First-principles data

## Na2TaNbO6 in P4/m, #83
PBE results
remark: doubtful
average electron effective mass: 0.43 m₀

## orthorhombic KNbO3, uniaxial [100] strain of +2%, laterally clamped
LDA results
theoretical energy gap: 2.06 eV